Task: estimate the PBEsol ΔSCF on r2SCAN+rVV10 geometries result for a surface Ru atom (bonded to 2 H and 9 Ru; level with the adsorbate-free surface's top heavy atom) beside intact adsorbed Zr(NMe2)4 on Ru(0001) with 1 ML of H in fcc sites (coverage 0.99 × 10¹⁴ cm⁻²) (remark: its lab check passed, but had no case like this; partly dissociated, with a bond stretched by over 18%; a bond of the surface opens).
Answer: core-level Ru 3d5/2 binding energy (from the Fermi level, calibrated to one measured line) 279.70 eV and core-level Ru 3d5/2 binding-energy shift (relative to the substrate's own line) -0.29 eV

Task: estimate the RPBE ΔSCF on r2SCAN+rVV10 geometries result for a surface Ru atom (bonded to H, 6 Al and 4 Ru, and to C and Pt of the adsorbate; 0.2 Å above the adsorbate-free surface's top heavy atom) beside intact adsorbed Pt(MeCp)Me3 on clean RuAl(110) slab (coverage 1.00 × 10¹⁴ cm⁻²) (remark: its lab check passed, but had no case like this; partly dissociated, with a bond stretched by over 18%; its calibration, in a metal, may not carry over; at best metastable, as a reacted form is lower).
Answer: core-level Ru 3d5/2 binding energy (from the Fermi level, calibrated to one measured line) 279.13 eV